r2SCAN shifted to the HSE06 gap predicts that Cs$_3$SbCl$_2$F$_6$ (No. 12) has a refractive index at long wavelengths of 1.46, an electronic permittivity of 2.13, a refractive index at 589 nm of 1.47, a birefringence at long wavelengths of 0.009, a birefringence at 589 nm of 0.010 and a Abbe number of 55.
r²SCAN predicts that Pd$_3$Au$_2$Sb (No. 65) (remark: metallic, and in good metals electrons carry most of the heat) has a bulk over shear modulus of 7.13, a longitudinal sound speed of 3.48 km/s, a transverse sound speed of 1.20 km/s, a mean sound speed of 1.36 km/s, a Debye temperature of 158 K and a minimum lattice thermal conductivity of 0.50 W/(m K).
r2SCAN shifted to the HSE06 gap gives CaPuGe$_2$O$_7$ (No. 5) a refractive index at long wavelengths of 1.79, an electronic permittivity of 3.20, a refractive index at 589 nm of 1.82, a birefringence at long wavelengths of 0.046, a birefringence at 589 nm of 0.051 and a Abbe number of 39.
r2SCAN shifted to the HSE06 gap gives MgBeS$_2$ (No. 115) a refractive index at 589 nm (across c) of 2.15 and a refractive index at 589 nm (along c) of 2.16.
r²SCAN predicts that Sn$_2$GeF$_6$ (No. 2) has a mean electron effective mass of 0.91 electron masses.
r2SCAN+rVV10 predicts that In2GeI8 (C2/m) has an electron mass (normal to the bc plane) of 0.31 m_e, an electron mass (along b) of 0.40 m_e and an electron mass (along c) of 2.8 m_e.
r²SCAN predicts that CaSiB (P-6m2) has a field gradient Vzz (B) of 0.46 ×10²¹ V/m², a field gradient's asymmetry (B) of 0.00, a quadrupole coupling size (B) of 0.453 MHz and a highest NQR line (B) of 0.226 MHz.
r²SCAN predicts that Li$_7$O$_2$Cl$_3$ (No. 139) has an electron mass (in the ab plane) of 0.56 m_e and an electron mass (along c) of 0.62 m_e.